Simulation summary

r²SCAN+rVV10 with HSE06 band edges run on Ga2AsP(100) [zincblende (110)]/YNiBi(110) heterostructure finished: valence offset (film less substrate) = -0.72 eV, conduction offset (film less substrate) = 0.82 eV
r²SCAN+rVV10 with HSE06 band edges run on I-43d Bi4Si3O12(110) on F-43m BeSe(110) finished: valence offset (film less substrate) = -2.21 eV
r²SCAN+rVV10 with HSE06 band edges run on KMgF3(100)/hexagonal MoS2(0001) heterostructure finished: valence offset (film less substrate) = -3.36 eV, conduction offset (film less substrate) = 4.99 eV
r²SCAN+rVV10 with HSE06 band edges run on KTaO3(110)/RbLuSe2(11-20) heterostructure finished: valence offset (film less substrate) = -3.09 eV, conduction offset (film less substrate) = -2.32 eV
r²SCAN+rVV10 with HSE06 band edges run on P63mc ZnO(11-20) on Pa-3 FeS2(100) finished: valence offset (film less substrate) = -0.87 eV, conduction offset (film less substrate) = -0.58 eV
r²SCAN+rVV10 with dielectric-dependent hybrid r²SCAN band edges run on AgAlTe2(110)/ZnSnSb2(110) heterostructure (remark: not checked against measurements) finished: valence offset (film less substrate) = -1.01 eV, conduction offset (film less substrate) = 0.96 eV
r²SCAN+rVV10 with HSE06 band edges run on HfSe2(0001)/MgAl2Se4(0001) heterostructure finished: valence offset (film less substrate) = -0.58 eV, conduction offset (film less substrate) = -1.54 eV
r²SCAN+rVV10 with HSE06 band edges run on CuCrO2(01-12)/GaAs(110) heterostructure finished: valence offset (film less substrate) = -1.02 eV, conduction offset (film less substrate) = 0.94 eV
r²SCAN+rVV10 with HSE06 band edges run on RbI(100)/Bi2Se3(0001) heterostructure finished: valence offset (film less substrate) = -0.22 eV
r²SCAN+rVV10 with HSE06 band edges run on MgAl2O4(100)/tetragonal ZrO2(001) heterostructure finished: valence offset (film less substrate) = -0.94 eV, conduction offset (film less substrate) = 0.64 eV
r²SCAN+rVV10 with HSE06 band edges run on P212121 BaSiO3(001) on Fm-3m CrN(100) finished: valence offset (film less substrate) = -3.16 eV, conduction offset (film less substrate) = 1.68 eV
r²SCAN+rVV10 with HSE06 band edges run on Pb2ZrTiO6(110) [perovskite (100)]/c-BN(100) heterostructure finished: valence offset (film less substrate) = -1.04 eV, conduction offset (film less substrate) = -3.37 eV
r²SCAN+rVV10 with HSE06 band edges run on MgS(100)/TmN(100) heterostructure (remark: 4f levels left out) finished: valence offset (film less substrate) = -1.68 eV, conduction offset (film less substrate) = 1.22 eV
r²SCAN+rVV10 with HSE06 band edges run on NiO(100)/Te(10-10) heterostructure finished: valence offset (film less substrate) = -1.32 eV, conduction offset (film less substrate) = 2.90 eV
r²SCAN+rVV10 with HSE06 band edges run on In2O3(100)/MgPdF6(01-12) heterostructure finished: valence offset (film less substrate) = 1.83 eV, conduction offset (film less substrate) = 0.20 eV
r²SCAN+rVV10 with HSE06 band edges run on WO3(001)/MgAs4(100) heterostructure finished: valence offset (film less substrate) = -1.76 eV, conduction offset (film less substrate) = -1.50 eV
r²SCAN+rVV10 with HSE06 band edges run on ScPdSb(110)/CaF2(110) heterostructure finished: valence offset (film less substrate) = 7.41 eV, conduction offset (film less substrate) = -1.68 eV
r²SCAN+rVV10 with dielectric-dependent hybrid r²SCAN band edges run on CdSnAs2(110)/AgAlTe2(110) heterostructure (remark: not checked against measurements) finished: valence offset (film less substrate) = 0.38 eV, conduction offset (film less substrate) = -1.72 eV
r²SCAN+rVV10 with HSE06 band edges run on MgSe(100)/HgF2(100) heterostructure finished: valence offset (film less substrate) = 1.25 eV, conduction offset (film less substrate) = 1.30 eV
r²SCAN+rVV10 with HSE06 band edges run on SrGd2O4(001)/cubic C(110) heterostructure (remark: 4f levels left out) finished: valence offset (film less substrate) = -0.62 eV, conduction offset (film less substrate) = -0.84 eV
r²SCAN+rVV10 with dielectric-dependent hybrid r²SCAN band edges run on AlSb(110)/CdZnTe2(112) [zincblende (110)] heterostructure (remark: not checked against measurements) finished: valence offset (film less substrate) = 0.40 eV, conduction offset (film less substrate) = 0.27 eV
r²SCAN+rVV10 with HSE06 band edges run on hexagonal ZnS(0001)A/TeO2(110) heterostructure finished: valence offset (film less substrate) = -0.40 eV, conduction offset (film less substrate) = -1.08 eV
r²SCAN+rVV10 with HSE06 band edges run on AlInAs2(001) [zincblende (100)]/K2UO4(001) heterostructure finished: valence offset (film less substrate) = 2.05 eV, conduction offset (film less substrate) = 0.16 eV
r²SCAN+rVV10 with HSE06 band edges run on ZnF2(101)/Bi2O2Se(112) heterostructure finished: valence offset (film less substrate) = -3.70 eV